Simulation summary

Q: What does GGA-PBEsol give for TaNi (P4/nmm)?
A: The elastic stiffness c33 is 343.4 GPa, the elastic stiffness c44 is 110.6 GPa, the Poisson's ratio (Voigt–Reuss–Hill average) is 0.332, the longitudinal sound velocity v$_l$ (polycrystalline) is 4.953 km s⁻¹, the polycrystalline transverse sound velocity is 2.484 km s⁻¹ and the Θ$_D$ (elastic) is 343.6 K.

Task: estimate the r²SCAN result for HfZrCN (I$\bar{4}$m2).
Answer: electronic density of states near the Fermi level (within about 0.2 eV) 0.220 states/eV per atom

Task: estimate the CAM-B3LYP result for Hg$_\text{Tl}$ (site 1 of 2) in ordered Cs$_{0.5}$Rb$_{0.5}$TlI$_2$ (P2/m) (1 of 8 replaced).
Answer: calculated occupied-unoccupied gap 3.318 eV, net magnetic moment of the simulation cell (spin only) 1 Bohr magnetons and largest on-site spin moment 0.527 Bohr magnetons

Q: What does PBEsol+D3 give for Ge$_\text{Al}$ in ordered Ga$_{0.75}$Al$_{0.25}$Se$_{0.75}$S$_{0.25}$ (P6$_3$mc) (1 of 6 replaced) (remark: doubtful)?
A: The net magnetic moment of the simulation cell (spin only) is 0.162 Bohr magnetons and the largest on-site spin moment is 0.021 Bohr magnetons.

Q: What does HSE06 give for the (10$\bar{1}$0) facet of Ti$_6$In$_2$O (P$\bar{3}$m1) (t$_{film}$ = 10.2 Å) (remark: doubtful: it includes the strain energy of another functional's geometry)?
A: The surface energy σ is 1.78 J/m^2.

Task: estimate the r2SCAN+rVV10 result for the (010) facet of In$_2$Al (Fddd) (t$_{film}$ = 9.7 Å) (remark: doubtful).
Answer: electronic density of states near the Fermi level (within about 0.2 eV) 0.377 states/eV per atom

Q: What does GGA-PBEsol give for Ga$_\text{Al}$ (next to 6 Al, 4 Co, 2 Ni and 2 Ru) in Ru$_2$Co$_3$NiAl$_6$ (Pmmm) (1 of 12 replaced)?
A: The electronic density of states near the Fermi level (within about 0.4 eV) is 0.476 states/eV per atom, the DOS spin polarization near E$_F$ is 0.87 %, the net magnetic moment of the simulation cell (spin only) is 0.262 Bohr magnetons and the largest on-site spin moment is 0.167 Bohr magnetons.

Task: estimate the LDA result for Br substituting for Te (site 3 of 3) in ZrTe3 (P21/m) (1 in 24).
Answer: energy of substitution -1.04 eV

Task: estimate the HSE06 result for the (001) surface of BaPdGe (P213) (13.5 Å film).
Answer: electronic density of states near the Fermi level (within about 0.2 eV) 0.403 states/eV per atom

Q: What does r²SCAN give for Ca$_3$Ag$_2$Ga (P4/mmm)?
A: The electronic density of states near the Fermi level (within about 0.4 eV) is 0.553 states/eV per atom.

Q: What does GGA-PBEsol give for TaVPt2 (C2/m)?
A: The cell volume per atom is 14.9 Å3/atom.

Task: estimate the GGA-PBEsol result for Ta$_\text{Nb}$ in NbRuCo$_4$ (F$\bar{4}$3m) (1 of 4 replaced).
Answer: electronic density of states near the Fermi level (within about 0.4 eV) 1.328 states/eV per atom, DOS spin polarization near E$_F$ -37.82 %, net magnetic moment of the simulation cell (spin only) 23.39 Bohr magnetons and largest on-site spin moment 1.400 Bohr magnetons

Q: What does HSE06 give for Rb$_3$AsS$_4$ (I$\bar{4}$3m)?
A: The electron effective mass m* is 0.50 m₀.

Task: estimate the TASK result for VPt$_2$S$_3$Se$_3$ (Cm).
Answer: largest on-site spin moment 1.587 Bohr magnetons

Task: estimate the r2SCAN+rVV10 result for Cd$_\text{Sc}$ in ordered Sc$_{0.4}$In$_{0.4}$Ga$_{0.2}$N (Immm) (1 of 6 replaced).
Answer: energy of substitution 6.35 eV

Q: What does LAK give for a neutral Sb-on-Al antisite (next to 4 As) in Al6As5Sb (C222) (24-atom cell, from the pure elements) (remark: doubtful: it includes the strain energy of another functional's geometry)?
A: The defect formation enthalpy ΔH$_f$ is 3.18 eV.

Task: estimate the GGA-PBEsol result for Ru$_\text{Co}$ (13-fold site) in Fe$_4$Co$_2$PdNi (P4mm) (doped with 25% ruthenium).
Answer: lattice constant a 2.546 Å, c-axis length 14.11 Å, doped-site bond distance d$_{avg}$, averaged over the 13 nearest neighbours 2.586 Å and change in cell volume per atom -0.772 %

Task: estimate the LDA result for Te substituting for As in K3BAs2 (C2/c) (1 in 8).
Answer: calculated occupied-unoccupied gap 0.000 eV

Task: estimate the GGA-PBEsol result for the (010) facet of ordered In$_{0.2}$Ga$_{0.2}$Al$_{0.6}$Sb (Imm2) (t$_{film}$ = 4.4 Å).
Answer: CBM depth below vacuum 3.91 eV

Task: estimate the r²SCAN result for Ti$_3$IrCo$_2$ (P4/mmm).
Answer: electronic density of states near the Fermi level (within about 0.2 eV) 0.704 states/eV per atom, DOS spin polarization near E$_F$ 64.25 % and largest on-site spin moment 1.414 Bohr magnetons

Q: What does r²SCAN give for Hf substituting for Zr in YZrZn (Cmcm) (1 in 12)?
A: The electronic density of states near the Fermi level (within about 0.4 eV) is 0.782 states/eV per atom.

Q: What does PET-OMAD-S (machine-learned potential) give for Pd$_6$BBi$_2$ (Fm$\bar{3}$m)?
A: The cell volume per atom is 16.2 Å3/atom.

Task: estimate the GGA-PBEsol result for the (100) surface of Sc2Zn2Sn (P4/mbm) (10.2 Å film).
Answer: electronic density of states near the Fermi level (within about 0.2 eV) 0.727 states/eV per atom

Task: estimate the TPSS result for RbTl$_3$Ta$_2$S$_2$Br$_{10}$ (Pmm2) (remark: doubtful: it includes the strain energy of another functional's geometry).
Answer: E$_{form}$ -1.04 eV atom⁻¹